## Zn$_{2}$Pt$_{5}$Cu [I4/mmm]
r²SCAN+SOC results
remark: doubtful
density of electronic states g(E) within roughly 0.2 eV on either side of the Fermi level: 0.535 states/eV per atom

## Ge$_{2}$PtSe$_{3}$S$_{3}$ [Cm]
rVV10 results
remark: doubtful: the gap is so narrow that the bands may be inverted
hole conductivity effective mass (directional harmonic mean): 0.358 m₀

## Sc2Hf2BiSb [I4mm]
PET-OMat-S (machine-learned potential) results
single-crystal elastic constant C44: 25.25 GPa
Poisson's ratio ν$_{H}$ in the Hill approximation: 0.333
longitudinal wave speed c$_{L}$ in a polycrystal: 3.671 km s⁻¹
polycrystalline transverse sound velocity: 1.836 km s⁻¹
elastic Debye temperature θ$_{D}$: 214.1 K

## Nb2InC MAX phase [P63/mmc]
r2SCAN meta-GGA results
remark: without LO-TO splitting
highest-frequency Γ mode without LO–TO splitting: 625 cm-1